Computed values

HfZrO₄ (Cmmm), Li_Zr by HSE06 -> distance from the Li atom to its nearest neighbour, O (charge -3) 2.12 Å, displacement of the Li atom from the lattice site (charge -3) 0.06 Å